First-principles data

ScB4 (P4/mbm) was studied in r²SCAN, where its Sc 3d partial density of states at the Fermi level per eV per Sc atom equals 0.32 and its B 2p partial density of states at the Fermi level per eV per B atom equals 0.051.
RuPt4 (R-3m) was studied in r²SCAN, where its Ru 4d partial density of states at the Fermi level per eV per Ru atom equals 1.62 and its Pt 5d partial density of states at the Fermi level per eV per Pt atom equals 1.23.
Ni5PdSe12 (C2/m) was studied in r2SCAN+rVV10, where its Ni 3d partial density of states at the Fermi level per eV per Ni atom equals 0.47, its Pd 4d partial density of states at the Fermi level per eV per Pd atom equals 0.28 and its Se 4p partial density of states at the Fermi level per eV per Se atom equals 0.35.
SrCu6Zn6 (Immm) was studied in r²SCAN, where its Sr 4d partial density of states at the Fermi level per eV per Sr atom equals 0.80, its Cu 3d partial density of states at the Fermi level per eV per Cu atom equals 0.083 and its Zn 3d partial density of states at the Fermi level per eV per Zn atom equals 0.006.
Rh3CuB2 (Ibam) was studied in r²SCAN, where its Rh 4d partial density of states at the Fermi level per eV per Rh atom equals 0.63, its Cu 3d partial density of states at the Fermi level per eV per Cu atom equals 0.16 and its B 2p partial density of states at the Fermi level per eV per B atom equals 0.12.
Within r²SCAN, HfTiAg2 (P4mm) is found to have a Hf 5d partial density of states at the Fermi level per eV per Hf atom of 0.59, a Ti 3d partial density of states at the Fermi level per eV per Ti atom of 0.90 and an Ag 4d partial density of states at the Fermi level per eV per Ag atom of 0.033.
Within r²SCAN, Y2Zn7In (P-4m2) is found to have an Y 4d partial density of states at the Fermi level per eV per Y atom of 1.25, a Zn 3d partial density of states at the Fermi level per eV per Zn atom of 0.012, an In 5s partial density of states at the Fermi level per eV per In atom of 0.026 and an In 5p partial density of states at the Fermi level per eV per In atom of 0.37.
Mg3RhIr2Ga3 (P-62m) was studied in r²SCAN, where its Rh 4d partial density of states at the Fermi level per eV per Rh atom equals 0.41, its Ir 5d partial density of states at the Fermi level per eV per Ir atom equals 0.41, its Ga 4s partial density of states at the Fermi level per eV per Ga atom equals 0.075 and its Ga 4p partial density of states at the Fermi level per eV per Ga atom equals 0.44.
BaIn4Ge2 (P4_2/mnm) was studied in r²SCAN, where its Ba 5d partial density of states at the Fermi level per eV per Ba atom equals 0.31, its In 5s partial density of states at the Fermi level per eV per In atom equals 0.12, its In 5p partial density of states at the Fermi level per eV per In atom equals 0.21, its Ge 4s partial density of states at the Fermi level per eV per Ge atom equals 0.092 and its Ge 4p partial density of states at the Fermi level per eV per Ge atom equals 0.33.
Within r²SCAN, Y2Cr4Zn3C3 (C2/c) is found to have an Y 4d partial density of states at the Fermi level per eV per Y atom of 0.37, a Cr 3d partial density of states at the Fermi level per eV per Cr atom of 0.66, a Zn 3d partial density of states at the Fermi level per eV per Zn atom of 0.008 and a C 2p partial density of states at the Fermi level per eV per C atom of 0.15.
CuAl2 (I4/mmm) was studied in r²SCAN, where its Cu 3d partial density of states at the Fermi level per eV per Cu atom equals 0.097 and its Al 3p partial density of states at the Fermi level per eV per Al atom equals 0.27.
Within r²SCAN, Rh2ZnSn4 (R-3m) is found to have a Rh 4d partial density of states at the Fermi level per eV per Rh atom of 0.37, a Zn 3d partial density of states at the Fermi level per eV per Zn atom of 0.011, a Sn 5s partial density of states at the Fermi level per eV per Sn atom of 0.062 and a Sn 5p partial density of states at the Fermi level per eV per Sn atom of 0.35.
Mg2Sb (C2/m) was studied in r²SCAN, where its Sb 5s partial density of states at the Fermi level per eV per Sb atom equals 0.041 and its Sb 5p partial density of states at the Fermi level per eV per Sb atom equals 0.20.
Within r2SCAN+rVV10, TiVSe4 (P2/m) is found to have a Ti 3d partial density of states at the Fermi level per eV per Ti atom of 0.22, a V 3d partial density of states at the Fermi level per eV per V atom of 0.69 and a Se 4p partial density of states at the Fermi level per eV per Se atom of 0.20.
Within r²SCAN, SrRhIr2Ga4 (R-3m) is found to have a Sr 4d partial density of states at the Fermi level per eV per Sr atom of 0.68, a Rh 4d partial density of states at the Fermi level per eV per Rh atom of 0.48, an Ir 5d partial density of states at the Fermi level per eV per Ir atom of 0.52, a Ga 4s partial density of states at the Fermi level per eV per Ga atom of 0.033 and a Ga 4p partial density of states at the Fermi level per eV per Ga atom of 0.21.
Within r²SCAN, LaPdAuIn (R3m) is found to have a La 5d partial density of states at the Fermi level per eV per La atom of 0.86, a La 4f partial density of states at the Fermi level per eV per La atom of 0.091, a Pd 4d partial density of states at the Fermi level per eV per Pd atom of 0.27, an Au 5d partial density of states at the Fermi level per eV per Au atom of 0.088, an In 5s partial density of states at the Fermi level per eV per In atom of 0.040 and an In 5p partial density of states at the Fermi level per eV per In atom of 0.80.
Within r²SCAN, Sc2Zr2Co2In5 (P2/m) is found to have a Sc 3d partial density of states at the Fermi level per eV per Sc atom of 0.70, a Zr 4d partial density of states at the Fermi level per eV per Zr atom of 0.63, a Co 3d partial density of states at the Fermi level per eV per Co atom of 0.38, an In 5s partial density of states at the Fermi level per eV per In atom of 0.034 and an In 5p partial density of states at the Fermi level per eV per In atom of 0.36.
Within r²SCAN, Fe3Rh3Si2 (R3m) is found to have a Fe 3d partial density of states at the Fermi level per eV per Fe atom of 0.65, a Rh 4d partial density of states at the Fermi level per eV per Rh atom of 0.45 and a Si 3p partial density of states at the Fermi level per eV per Si atom of 0.21.
Within r²SCAN, TaIrB3 (Cmcm) is found to have a Ta 5d partial density of states at the Fermi level per eV per Ta atom of 0.50, an Ir 5d partial density of states at the Fermi level per eV per Ir atom of 0.36 and a B 2p partial density of states at the Fermi level per eV per B atom of 0.088.
Within r²SCAN, Sr2Ag12Al5 (R-3m) is found to have a Sr 4d partial density of states at the Fermi level per eV per Sr atom of 0.55, an Ag 4d partial density of states at the Fermi level per eV per Ag atom of 0.041 and an Al 3p partial density of states at the Fermi level per eV per Al atom of 0.32.
Within r²SCAN, Ho3Rh3Ga8 (Immm) is found to have a Ho 5d partial density of states at the Fermi level per eV per Ho atom of 0.58, a Rh 4d partial density of states at the Fermi level per eV per Rh atom of 0.69, a Ga 4s partial density of states at the Fermi level per eV per Ga atom of 0.031 and a Ga 4p partial density of states at the Fermi level per eV per Ga atom of 0.34.
Within r²SCAN, Ba4SrAu3 (Cc) is found to have a Ba 5d partial density of states at the Fermi level per eV per Ba atom of 0.69, a Sr 4d partial density of states at the Fermi level per eV per Sr atom of 0.54 and an Au 5d partial density of states at the Fermi level per eV per Au atom of 0.020.
Within r²SCAN, La8PdZn2 (C2/m) is found to have a La 5d partial density of states at the Fermi level per eV per La atom of 1.03, a La 4f partial density of states at the Fermi level per eV per La atom of 0.12, a Pd 4d partial density of states at the Fermi level per eV per Pd atom of 0.22 and a Zn 3d partial density of states at the Fermi level per eV per Zn atom of 0.018.
Within r²SCAN, Ti3Fe4Al (P4/mmm) is found to have a Ti 3d partial density of states at the Fermi level per eV per Ti atom of 0.15, a Fe 3d partial density of states at the Fermi level per eV per Fe atom of 0.37 and an Al 3p partial density of states at the Fermi level per eV per Al atom of 0.17.